YNiAsO (P4/nmm) by r²SCAN → net magnetic moment 0.0 μB per atom
La-Au-Pb compound LaAuPb2 (P4/nmm, #129) by r²SCAN → net magnetic moment 0.0 μB per atom
cesium copper selenide CsCuSe4 (P212121, #19) by r2SCAN+rVV10 → net magnetic moment 0.0 μB per atom
Y-Ni-Ga compound Y3NiGa5 (P-62m, #189) by r²SCAN → net magnetic moment 0.0 μB per atom